DFT results

wurtzite AlN alloyed with In and La at 16.7% and 16.7% of the cation sites, respectively, 0 GPa, Al32In8La8N48 quasirandom supercell, single configuration by r²SCAN+rVV10 (remark: this method missed its lab check) -> in-plane optical dielectric constant (perpendicular to c) 5.55, ε∞ parallel to c 5.65
wurtzite Zn0.67Mg0.33O with Sc on 8.33% of the cation sites and compensating vacancies on 4.17% of the cation sites, stress-free, one quasi-random Zn26Mg16Sc4O48 cell by LDA (remark: the same calculation in r2SCAN+rVV10 missed its lab check) -> in-plane optical dielectric constant (perpendicular to c) 3.87, ε∞ parallel to c 3.99
wurtzite AlN alloyed with Ga and Gd at 4.17% and 4.17% of the cation sites, respectively, 0 GPa, Al44Ga2Gd2N48 quasirandom supercell, single configuration by LDA (remark: the same calculation in r2SCAN+rVV10 missed its lab check) -> in-plane optical dielectric constant (perpendicular to c) 4.70, ε∞ parallel to c 4.88
Be-substituted wurtzite Zn0.67Mg0.33O (4.17% cation-site substitution), 0 GPa, Zn30Mg16Be2O48 quasirandom supercell, single configuration by PBEsol (remark: the same calculation in r2SCAN+rVV10 missed its lab check) -> in-plane optical dielectric constant (perpendicular to c) 4.02, ε∞ parallel to c 4.10
wurtzite GaN alloyed with Ca and Sn at 4.17% and 4.17% of the cation sites, respectively, 0 GPa, Ga44Ca2Sn2N48 quasirandom supercell, single configuration by LDA (remark: the same calculation in r2SCAN+rVV10 missed its lab check) -> in-plane optical dielectric constant (perpendicular to c) 5.84, ε∞ parallel to c 6.00